Computed values

Within r2SCAN+rVV10 with HSE06 band edges, interstitial H in Cd4MgTe5 (#119) (growth conditions most conducive to defect formation) is found to have a defect formation energy E^f for a mid-gap Fermi level of 1.90 eV. Within HSE06, a P atom occupying a N lattice site in VCa3N3 (#63) (on the 8g position, fractional coordinates 0.19, 0.62, 0.25) is found to have a (+/0) donor level above the valence band of 0.22 eV, a (+/0) donor level below the conduction band of 1.67 eV, a (0/-) acceptor level above the valence band of 1.86 eV and a (0/-) acceptor level below the conduction band of 0.03 eV. Within r²SCAN, the (110) surface plane of Ca (#229) (Ca termination above Ca) is found to have an electron work function of 2.9 eV. In experiments on Ca (Fm-3m), the work function is 2.76 eV (mean of several measurements). Interstitial H in δ-WO3 (growth conditions most conducive to defect formation) was studied in r2SCAN with HSE06 band edges, where its defect formation energy E^f for a mid-gap Fermi level equals -0.98 eV.